Calculated properties

| Compound | Space group | System | Functional | Remark | Calculated bandgap energy [eV] | experiment |
|---|---|---|---|---|---|---|
| KAgO₂ (potassium silver oxide) | Pmmm | - | HSE12 | - | 2.83 | - |
| Hf2Zr2C3O | R-3m | - | HSE06 | - | 0.00 | - |
| ordered PbS₀.₅Te₀.₅ | R3m | +1% equibiaxial strain in (0001) | HSE06 | - | 1.01 | - |
| NbPO₅ | P4/nmm | - | PBEsol | - | 3.27 | - |
| Li2AgAsSeS3 | Cm | - | HSE06 | - | 2.21 | - |
| In₃GaTeSe₃ | R3m | -2.4% strain applied along the [112̄0] axis | HSE06+D3 | - | 0.82 | - |
| NbAu5 | Cmmm | +1% biaxial strain in the (001) plane | HSE06 | - | 0.00 | - |
| InSiTe₃ | - | atomically thin sheet, strained -1.5% along both in-plane axes | HSE06 | - | 1.48 | - |
| Bi₂SbGaS₆ | R3m | - | HISS+SOC | - | 0.83 | - |
| wurtzite CdSe | P63mc | +2.4% uniaxial strain along [1-100] | DD-r2SCANH | - | 1.85 | unstrained CdSe (hexagonal, P63mc): band gap 1.75 eV |
| Hf₂Si (hafnium silicide) | I4/mcm | - | HSE06 | - | 0.00 | - |
| Ti-Ni-Cu-Al compound TiNiCu₄Al₂ | Pmmm | - | HSEsol | - | 0.00 | - |
| PtPdGe2 | Pmn21 | - | HSE06 | - | 0.00 | - |
| Al2Ga2S5Se | C2 | -1.5% biaxial strain in the (001) plane | PBEsol | - | 1.04 | - |
| CoPtPd₂Si₅ (cobalt platinum palladium silicide) | P3m1 | -1.5% strain applied along the [0001] axis | r²SCAN | - | 0.00 | - |
| RuF2Cl2 | Cmmm | - | MS-PBEl | not the ground state | 0.90 | - |
| SrBi₂S₆ (strontium bismuth sulfide) | P3̄1m | - | MN12-SX | - | 0.73 | - |
| Cs₃RhF₆ (cesium rhodium fluoride) | C2/m | - | B3PW91 | - | 4.79 | - |
| C₆H₅FN₂ | P1̄ | external pressure of 3 GPa | HSE06+D3(BJ) | - | 4.33 | - |
| Fe5In2Si | Fmmm | - | HSE06 | not the ground state | 0.00 | - |
| Cs₂TlBr₃ (cesium thallium bromide) | Immm | - | RS-DDH | - | 5.63 | - |
| Ba₃Cu₆SiGe₂ | C2/m | - | r²SCAN | - | 0.00 | - |
| TiSnPtSe6 | P3m1 | +1% uniaxial strain along [1-100] | LDA | - | 0.00 | - |
| TiPt₂S₂Se₄ | Cm | in the unit cell of ZrPt₂S₂Se₄ | HSE06+D3 | - | 1.15 | - |
| Ti-W-Mn compound TiW₂Mn | P4/nmm | - | LDA | - | 0.00 | - |
| Rb₃SbO₄ | Imm2 | - | HSE06 | - | 4.01 | - |
| Mn2CoPd9 | I4/mmm | I4/mmm order with 56% unlike pairs | EV93 | - | 0.00 | - |
| 3R graphite (C) | - | -0.75% strain applied along the [112̄0] axis | HSEsol | - | 0.00 | unstrained C (diamond, Fd-3m): band gap 5.6 eV (300 K) |
| Mg-Sc-Ni-Au compound MgSc₅Ni₃Au₃ | Imm2 | in the unit cell of MgSc₅Cu₃Ni₃ | HSE12s | - | 0.00 | - |
| CdAlF5 | Immm | - | rSCAN | - | 5.51 | - |
| tetragonal SrCuO₂ | - | external pressure of 2 GPa | PBEsol+DMFT | - | 0.00 | SrCuO2 (phase not stated) at ambient pressure: optical gap 1.8 eV (charge-transfer gap) |
| ZnInPSe | R3m | - | HSE06 | - | 1.72 | - |